- orthorhombic Co₆Cu₃NiRu₆ in Fmm2: GGA-PBEsol net magnetic moment μ 0.59 μ_B/atom
- rhombohedral P₂S₆V in R3, 2D sheet, 1-layer: r2SCAN+D3(BJ) net magnetic moment μ 0.11 μ_B/atom
- tetragonal K₃NiO₂ in P4₂/mnm, (1 0 0) slab, d_slab = 12.0 Å: GGA-PBEsol net magnetic moment μ 0.17 μ_B/atom
- trigonal CrFe₃Sb₄ in P-3m1, (10-10) slab, d_slab = 6.8 Å: HSE06 net magnetic moment μ 1.51 μ_B/atom
- tetragonal GaMnPd₂ in I4/mmm, (1 0 0) slab, d_slab = 5.9 Å: HSE06 net magnetic moment μ 1.19 μ_B/atom
- CuV2O6 in P-1, (110) surface, 12.8 Å film: HISS net magnetic moment μ 0.11 μ_B/atom
- rhombohedral F₆FrRu in R-3m, (11-20) slab, d_slab = 8.1 Å: GGA-PBEsol net magnetic moment μ 0.38 μ_B/atom
- tetragonal MoO₆Sn₂ in P4₂/mnm, (0 0 1) slab, d_slab = 14.6 Å: HSE06 net magnetic moment μ 0.07 μ_B/atom
- trigonal Co₃IrNi₂ in P3m1, (11-20) slab, d_slab = 5.1 Å: r²SCAN net magnetic moment μ 1.36 μ_B/atom
- tetragonal FeNi₂Pt in I4/mmm, (1 0 0) slab, d_slab = 3.6 Å: GGA-PBEsol net magnetic moment μ 1.23 μ_B/atom
- orthorhombic NiRh₃ in Fmmm: r²SCAN net magnetic moment μ 0.44 μ_B/atom
- CaIr2O6 in P-31m, (10-11) surface, 13.2 Å film: GGA-PBEsol net magnetic moment μ 0.16 μ_B/atom
- tetragonal MgMnTe₂ in P-4m2: GGA-PBEsol (remark: not the ground state) net magnetic moment μ 1.25 μ_B/atom
- Al₂PdTi₃, thin (100)-oriented layer, ~10 Å slab cut parallel to {110} of the tetragonal parent structure, with Ga occupying the outermost Al sites: GGA-PBEsol net magnetic moment μ 0.17 μ_B/atom
- Co3Cu4Ni in Pm: r²SCAN net magnetic moment μ 0.74 μ_B/atom
- trigonal IrO₆PoRb in P312, (11-20) slab, d_slab = 5.5 Å: r2SCAN+rVV10 net magnetic moment μ 0.11 μ_B/atom
- tetragonal Bi₂CuU in P4/nmm, (1 0 0) slab, d_slab = 4.5 Å: GGA-PBEsol (remark: not the ground state) net magnetic moment μ 0.71 μ_B/atom
- hexagonal Co₄FeNi₃ in P-6m2: WC net magnetic moment μ 1.37 μ_B/atom
- CoFe₂Ni₂Pd, thin (100)-oriented layer, slab thickness of about 11 Å, indexed in the ordered cell, Ni atoms nearest the surface replaced with Au: r²SCAN net magnetic moment μ 1.52 μ_B/atom
- ε-Fe₃Ge, (10-11) slab, d_slab = 15.1 Å: r²SCAN net magnetic moment μ 1.98 μ_B/atom
- hexagonal CoGa₃Ti₂ in P6₃/mmc, (10-10) slab, d_slab = 13.0 Å: GGA-PBEsol net magnetic moment μ 0.22 μ_B/atom
- tetragonal As₂Fe₄Sc in P4₂/mnm, (0 0 1) slab, d_slab = 9.3 Å: HSE06 net magnetic moment μ 1.59 μ_B/atom
- CoNi3Cu2, (0001) film, about 12 Å thick, with Ru for the outermost Ni: HSE06 (remark: doubtful: the run may have ended in a false, metastable or unconverged electronic or spin state) net magnetic moment μ 0.61 μ_B/atom
- hexagonal FeMnSi in P-62m, (10-10) slab, d_slab = 10.9 Å: r²SCAN net magnetic moment μ 1.77 μ_B/atom